Computed values

Compound & Case & Method & Rise of the MoBr (at 171.67 fs) [Å] & Rise of the MoBr (at 231.67 fs) [Å] & Rise of the MoBr (at 327.67 fs) [Å] \\
\hline
initially clean Mo(110) with 4.8 Br atoms added per nm² & recoil ejection of MoBr from the surface, outward-normal kick to the whole MoBr group incl. shared ligands, 10 Mo-Mo and 2 Br-Mo bonds to the surface, Mo 2.13 Å below the highest atom, 0.84 nm² cell, 0 K, single trajectory at 9.63 eV recoil & r²SCAN molecular dynamics & 3.52 & 4.03 & 4.52 \\